Simulation summary

Within PET-MAD-S 1.6 (machine-learned potential), In2Ga4AlP7 (Imm2, no. 44) is found to have a mean atomic volume of 21.7 A^3/atom.

Within r²SCAN, InGa2AlSb4 (C2/m, no. 12) is found to have a ρ of 6.390 g/cc, an average distance from each atom to its closest neighbor of 2.890 Å, a unit-cell edge length a of 15.55 Å, a cell length b of 4.078 Å, a c of 7.053 Å and an angle between the a and c axes of the conventional cell of 116.8 °.

Within r²SCAN, Al5P4As (I-4m2, no. 119) (at 4 GPa) is found to have a relative change in volume ΔV/V_0 of -4.085 %.

Within PBEsol, KRbCu2ZrTe4 (P2) is found to have a computed E_g of 1.08 eV.